First-principles data

Compound & Symmetry & Case & Method & Calculated band gap [eV] \\
\hline
(110) intermetallic Ru2Pt2NiAl5 surface & P4/mmm & 6.4 Å film & optPBE-vdW & 0.00 \\
Zr4Se2TeS5 & Cm & - & r²SCAN+D3(BJ) & 0.59 \\
Mg3Au4Zn & P4/mmm & (110) surface, 11.5 Å film & HSE06 & 0.00 \\
Ti2F3Br3 & Amm2 & - & HSE06+D3 & 1.80 \\